DFT results

DFT-HSE06 run on CaMnO2Br (C2/m) finished: theoretical energy gap = 2.82 eV
DFT-r2SCAN run on tetragonal GaZn4Au3La2 (P-4m2, No. 115) finished: per-atom electron population of the occupied Zn(3d) states = 10, DOS-weighted average of E − EF over occupied Zn 3d states = -7.46 eV, per-atom electron population of the occupied Ga(4s) states = 1.5, DOS-weighted average of E − EF over occupied Ga 4s states = -6.24 eV, per-atom electron population of the occupied Ga(4p) states = 2.9, DOS-weighted average of E − EF over occupied Ga 4p states = -2.69 eV
DFT-r2SCAN run on Ti2Nb4Si3C3 (C2/c) finished: resistivity–mean free path product along the worst axis = 21.2 ×10⁻¹⁶ Ω m²
r2SCAN shifted to the HSE06 gap run on RbTlMgF6 (Imma) finished: long-wavelength limit of the optical refractive index n∞ = 1.46, ion-clamped dielectric constant = 2.13, index of refraction at 589 nm = 1.47, long-wavelength birefringence = 0.039, birefringence Δn at 589 nm = 0.042, Abbe number = 50
r2SCAN+rVV10 run on monoclinic SnSbSe4 (P2/m, No. 10) finished: density of states at the Fermi energy = 0.36 per eV per atom
DFT-r2SCAN run on tetragonal AuTi2Zr (P4_2/mmc, No. 131) finished: volume = 18.1 A^3/atom
r2SCAN+rVV10 run on trigonal TbPbKBr6 (P-31c, No. 163) finished: ΔHf = -1.74 eV per atom
DFT-r2SCAN run on SrPt2Sn2 (C2/m) finished: Bader partial charge averaged over Sr sites = 1.47 e, Bader partial charge averaged over Pt sites = -1.10 e, Bader partial charge averaged over Sn sites = 0.37 e